First-principles data

When a silicon dangling bond back-bonded to three carbon atoms near the interface of SiO<sub>2</sub> with the (1-100) face of 4H-SiC (0.2 Å into the 4H-SiC from interface 1, total charge 0, reaction: Si• + H2 → Si-H + H) is calculated with DFT-r2SCAN (remark: one path at one site in one model; a doubtful saddle; no saddle lies above both ends; the same calculation in HSE06 missed its lab check), the E<sub>TS</sub> − E(DB⁰) − E(H<sub>2</sub>, gas) is 0.89 eV.

When a germanium dangling bond with three silicon neighbors near the interface between SiO<sub>2</sub> and relaxed Si<sub>0.75</sub>Ge<sub>0.25</sub>(001) (0.5 Å into the Si0.75Ge0.25 from interface 2, total charge 0, reaction: Ge• + H2 → Ge-H + H) is calculated with DFT-r2SCAN (remark: one path at one site in one model; a doubtful saddle; no saddle lies above both ends; the same calculation in HSE06 missed its lab check), the E<sub>TS</sub> − E(DB⁰) − E(H<sub>2</sub>, gas) is 1.42 eV.

When an N dangling bond (backed by three Ga) near the interface of Si3N4 on the polar faces of GaN (0.8 Å into the GaN from interface 2, the N face, (000-1), of GaN against Si3N4, total charge 0, reaction: N• + H2 → N-H + H) is calculated with LC-ωPBE (remark: one path at one site in one model; the released atom ends up bonded, not free; not checked against measurements), the E<sub>TS</sub> − E(DB⁰) − E(H<sub>2</sub>, gas) is 0.49 eV and the total-energy change from separated reactants to separated products is -0.42 eV.

When a dangling bond on an N atom bonded to two Si, near Si<sub>3</sub>N<sub>4</sub>/polar-Al<sub>0.25</sub>Ga<sub>0.75</sub>N interfaces (3.3 Å into the amorphous Si3N4 from interface 2, the N face, (000-1), of Al0.25Ga0.75N against Si3N4, total charge 0, reaction: N• + H2 → N-H + H) is calculated with RPBE (remark: one path at one site in one model; the released atom ends up bonded, not free; more than one step, with one saddle converged; not checked against measurements), the E<sub>TS</sub> − E(DB⁰) − E(H<sub>2</sub>, gas) is 1.37 eV.

When an N DB with two Si back bonds near the Si<sub>3</sub>N<sub>4</sub>/(001) Si interface (3.3 Å into the amorphous Si3N4 from interface 1, total charge 0, reaction: N• + H2 → N-H + H) is calculated with DFT-HSE06 (remark: one path at one site in one model; the bonds that change differ from those named; an end point may not be fully relaxed; more than one step, with one saddle converged; not checked against measurements), the E<sub>TS</sub> − E(DB⁰) − E(H<sub>2</sub>, gas) is 0.54 eV.

When an In dangling bond (backed by two As and one O) near the interface of Al2O3 on In-terminated InAs(001) (0.7 Å into the InAs from interface 2, the lower cation-terminated (001) face of InAs against Al2O3, total charge 0, reaction: In• + H2 → In-H + H) is calculated with DFT-HSE06 (remark: one path at one site in one model; the released atom ends up bonded, not free; not checked against measurements), the E<sub>TS</sub> − E(DB⁰) − E(H<sub>2</sub>, gas) is 2.19 eV, the relative energy of the final state (zero: separated neutral dangling bond and H<sub>2</sub> gas molecule) is 2.10 eV and the total-energy change from separated reactants to separated products is 2.15 eV.

When a dangling bond on an N atom bonded to three Ga, near the Al<sub>2</sub>SiO<sub>5</sub>–GaN(0001) interface (1.1 Å into the GaN from interface 2, the N face, (000-1), of GaN against Al2SiO5, total charge 0, reaction: among the atoms of N• + H2, a step that breaks N-H and forms N-H) is calculated with r²SCAN+rVV10 (remark: one path at one site in one model; a more direct path may be much lower; not checked against measurements), the E<sub>TS</sub> − E(DB⁰) − E(H<sub>2</sub>, gas) is 0.72 eV.